Calculated properties

Formula & Symmetry & System & Functional & Remark & Result & experiment \\
\hline
CLiNO & No. 148 & - & evGW0@PBEsol & - & computed smallest direct gap 8.621 eV & - \\
Ba4Zr3Se10 & I4/mmm & - & r²SCAN & - & computed smallest direct gap 0.775 eV & - \\
As$_{7}$B$_{3}$Ga$_{4}$ & No. 160 & (0001) plane strained biaxially by +2%, remaining dimensions unchanged & GGA-PBEsol & doubtful: the gap is so narrow that the bands may be crossed or inverted & computed smallest direct gap 0.065 eV & - \\
Cl$_{2}$Sr & No. 164 & - & DD-RSH-CAM & - & computed smallest direct gap 8.579 eV & Cl2Sr (Fm-3m): band gap = 7.5 eV \\
Ba4SnH10 & I4/m & - & M06-SX & - & computed smallest direct gap 2.044 eV & - \\
Bi$_{2}$Te$_{3}$ & No. 43 & (100) biaxial strain, ε = +1% & r²SCAN & - & computed smallest direct gap 0.633 eV & unstrained Bi2Te3 (R-3m): smallest direct gap = 0.18 eV \\
Hf$_{3}$S$_{8}$Zr & No. 166 & +1.2% strain applied along the [1$\bar{1}$00] axis & HSE06+D3 & - & computed smallest direct gap 1.818 eV; hole mass (harmonic mean over directions) 0.382 m_e; energy relative to the unstrained cell 1.314 meV/atom; uniaxial stress, positive in tension 1.590 GPa & - \\
C$_{10}$H$_{14}$N$_{4}$O$_{3}$ & No. 2 & external pressure of 2 GPa & HSE06+D3(BJ) & doubtful: the cell isn't fully relaxed & computed smallest direct gap 3.595 eV; hole mass (harmonic mean over directions) 5.552 m_e & - \\
In2Ga2PAsSb2 & Amm2 & - & HSE & - & computed smallest direct gap 0.221 eV & - \\
Cu$_{4}$GeS$_{8}$SiZn$_{2}$ & No. 5 & +1% strain applied along the [010] axis & HSE & - & computed smallest direct gap 2.325 eV & - \\
Al$_{5}$As$_{4}$P & No. 82 & - & HSE & - & computed smallest direct gap 2.608 eV; shear modulus (Hill average) 45.93 GPa; Young's modulus (Hill average) 115.5 GPa; elastic constant C11 131.6 GPa; elastic constant C12 48.47 GPa; elastic constant C13 58.48 GPa & - \\
Cl$_{4}$HLi$_{5}$ & No. 139 & +2% strain applied along the [110] axis & HSE03 & - & computed smallest direct gap 5.563 eV & - \\
O$_{5}$Sn$_{2}$Zn & No. 15 & - & GGA-PBEsol & - & computed smallest direct gap 1.132 eV & - \\
Re$_{2}$S$_{2}$Se$_{4}$W & No. 8 & - & MS-B86bl & doubtful: the gap is so narrow that the bands may be crossed or inverted & computed smallest direct gap 0.436 eV & - \\
C22H18N2O2S4 & P21/c & at 2 GPa & HSE06+D3(BJ) & doubtful: the cell isn't fully relaxed & computed smallest direct gap 2.042 eV & - \\
AsB$_{3}$InP$_{3}$ & No. 8 & (001) biaxial strain, ε = -0.5% & HSE & doubtful & computed smallest direct gap 0.823 eV & - \\
BGaO$_{4}$Sr & No. 62 & - & GW (G0W0 from r2SCAN) & - & computed smallest direct gap 5.921 eV & - \\
C$_{11}$H$_{7}$N & No. 4 & external pressure of 1.5 GPa & optB86b-vdW & - & computed smallest direct gap 2.605 eV & - \\
Ac$_{2}$O$_{4}$Zn & No. 139 & - & r²SCAN & - & computed smallest direct gap 3.441 eV & - \\
C18H14O2Se2 & P-1 & -1.5% biaxial strain in the (010) plane & GW (G0W0 from HSE06) & - & computed smallest direct gap 2.505 eV & - \\
C$_{20}$H$_{8}$N$_{2}$S$_{4}$ & No. 14 & external pressure of 2 GPa & r2SCAN+D3(BJ) & - & computed smallest direct gap 1.970 eV & - \\
α-Bi$_{2}$O$_{3}$ & No. 14 & (001) biaxial strain, ε = +1.5% & HSE & - & computed smallest direct gap 3.587 eV & unstrained Bi2O3 (β, tetragonal, P-421c): band gap = 2.58 eV \\
S$_{8}$Sn$_{3}$Zr & No. 8 & - & HSE06+D3(BJ) & - & computed smallest direct gap 1.633 eV & - \\
15R-ZnS & R3m & - & M05 & - & computed smallest direct gap 4.376 eV & ZnS (sphalerite, F-43m): band gap = 3.6 eV \\
BCdCl$_{2}$CsO$_{3}$Zn & No. 146 & external pressure of 1 GPa & GGA-PBEsol & - & computed smallest direct gap 3.733 eV & - \\
P & No. 166 & +2.4% strain applied along the [0001] axis & PBE0 & - & computed smallest direct gap 4.867 eV & unstrained P (black, Cmce): band gap = 0.31 eV (electrical and photoconductivity measurements) \\
B1 CaO & - & +1.2% strain applied along the [110] axis & PBE0 & - & computed smallest direct gap 6.434 eV & unstrained CaO (NaCl type, Fm-3m): smallest direct gap = 6.88 eV (single crystal, 2 K, direct gap at X point) \\
O$_{8}$Se$_{3}$Te & No. 5 & - & LDA & - & computed smallest direct gap 2.846 eV & - \\
cubic CaO$_{3}$Si perovskite & - & (001) biaxial strain, ε = -1.5% & HSE & - & computed smallest direct gap 7.158 eV; energy relative to the unstrained cell 5.767 meV/atom; mean in-plane stress, positive in tension -6.656 GPa & - \\
Pb2SnO4 & I4/mmm & at 3 GPa & HSE & - & computed smallest direct gap 3.108 eV; median energy of the optical transitions 7.115 eV & - \\
C28H10F8Se4 & P21/c & - & MS-B86bl & - & computed smallest direct gap 1.783 eV & - \\
CS14 & R-3m & at 2 GPa & TASK & - & computed smallest direct gap 3.120 eV & - \\